We ran r2SCAN meta-GGA on SrFe4Al8 (space group I4/mmm) and found that its elastic constant (C11) is 238 GPa, its elastic constant (C12) is 17.7 GPa, its elastic constant (C13) is 29.5 GPa, its elastic constant (C33) is 236 GPa, its elastic constant (C44) is 60.6 GPa and its elastic constant (C66) is 63.0 GPa.